Simulation summary

* Ga dangling bond (backed by two As and one O) with Ge in place of the Ga near the interface of Al2O3 on Ga-terminated GaAs(001), 0.7 Å into the GaAs from interface 1, its upper cation-terminated (001) face against Al<sub>2</sub>O<sub>3</sub>: HISS (remark: one site in one model; one charge is only metastable; the same calculation in HSE06 missed its lab check) thermodynamic charge-state transition energy (+2/+1) from the valence band top of GaAs -0.14 eV